DFT results

compound & space group & case & theory & remark & result \\
\hline
cubic HfTa & Pm-3m & -1.5% biaxial strain in the (001) plane & PET-OMAD-S (machine-learned potential) & without LO-TO splitting & highest zone-center phonon frequency 142 cm⁻¹ \\
tetragonal Sc2Ti2BiSb & I4mm & - & r²SCAN & - & volume 21.6 Å³ per atom \\
tetragonal Cu4Si & I4/m & +1% uniaxial strain along [110] & PBEsol & - & density of states within about 0.2 eV of the Fermi level 0.260 states/eV per atom; energy relative to the unstrained cell 0.560 meV/atom; uniaxial stress, positive in tension 1.426 GPa \\
YZnGa & P-6m2 & - & PET-OMAD-S (machine-learned potential) & - & volume 19.5 Å³ per atom \\
rhombohedral Pb2CdSnTe4 & R3m & -1% uniaxial strain along [0001] & HSE06 & doubtful: the cell may not be fully relaxed & mean distance to the nearest neighbour 3.151 Å; shortest distance from Cd to its first shell of neighbours 3.058 Å; longest distance from Cd to its first shell of neighbours 3.100 Å \\
PdGeS2Te & C2/m & - & r²SCAN & - & theoretical band gap 1.12 eV \\
monoclinic In6Al3GaP10 & Pm & - & PBEsol & - & theoretical smallest direct gap 1.015 eV \\
tetragonal SbPSe & P4/nmm & - & PET-OMat-S (machine-learned potential) & - & volume 23.6 Å³ per atom \\
orthorhombic TaNbO4 & Pmn21 & at 20 GPa & r²SCAN & - & volume 10.8 Å³ per atom \\
monoclinic Nb2SnTe6 & C2/m & - & r²SCAN-L & - & density of states within about 0.2 eV of the Fermi level 0.511 states/eV per atom \\
trigonal MgCdHg2Se4 & P3m1 & P3m1 order with 30% unlike pairs & r²SCAN & doubtful: the gap is so narrow that the bands may be inverted & hole mass (harmonic mean over directions) 0.143 m_e \\
tetragonal TaRhPtZn & I-4m2 & - & SCAN & doubtful: it includes the strain energy of another functional's geometry & formation energy -0.72 eV per atom \\